Computed values

Formula; Space group; Theory; C44 [GPa]; C55 [GPa]; C66 [GPa]
Ca3LaGa2; Pmc21; r²SCAN; 8.4; 29.2; 21.8